formula & symmetry & functional & result \\
\hline
V1 Zn8 Zr3 & R3m & DFT-r2SCAN & electric field gradient V$_{zz}$ at V -0.29 ×10²¹ V/m²; quadrupole asymmetry parameter for vanadium 0.00; absolute value of the nuclear quadrupole coupling constant of vanadium 0.370 MHz; highest zero-field quadrupole resonance frequency of the V nuclei 0.079 MHz \\
Ba9Sb3N2 & P-3m1 & r2SCAN+rVV10 & electric field gradient V$_{zz}$ at N 0.31 ×10²¹ V/m²; quadrupole asymmetry parameter for nitrogen 0.00; absolute value of the nuclear quadrupole coupling constant of nitrogen 0.154 MHz; highest zero-field quadrupole resonance frequency of the N nuclei 0.116 MHz \\
As1 Mn3 O8 & P6$_{3}$mc & r2SCAN+U & electric field gradient V$_{zz}$ at Mn 1.87 ×10²¹ V/m²; quadrupole asymmetry parameter for manganese 0.87; absolute value of the nuclear quadrupole coupling constant of manganese 15.0 MHz; highest zero-field quadrupole resonance frequency of the Mn nuclei 4.04 MHz; electric field gradient V$_{zz}$ at As -1.31 ×10²¹ V/m²; quadrupole asymmetry parameter for arsenic 0.00 \\
Ge1 Sr1 & Cmcm & DFT-r2SCAN & electric field gradient V$_{zz}$ at Ge -10.9 ×10²¹ V/m²; quadrupole asymmetry parameter for germanium 0.73; absolute value of the nuclear quadrupole coupling constant of germanium 51.5 MHz; highest zero-field quadrupole resonance frequency of the Ge nuclei 8.20 MHz \\